Calculated properties

formula; case; theory; remark; net W atom uptake per ALD cycle at 200 °C [atoms/nm²]; net W atom uptake per ALD cycle at 300 °C [atoms/nm²]
thermal ALD of W on W(110) from WH2Cp2, then O2, then H2; doses: 10 Pa for 2 s then 100 Pa for 10 s then 100 Pa for 10 s, with 5 s purges; a mean-field microkinetic model on RPBE//rev-vdW-DF2 (worse than guessing on published processes); "this model missed its lab check; the precursor already loosens a ligand as it lands; the model has no sink for the precursor's carbon, so any that stays limits growth; saturation is unsure, as dense layers rebuild the surface; self-limited growth, with solid W17O47 favoured"; 1.6; 1.5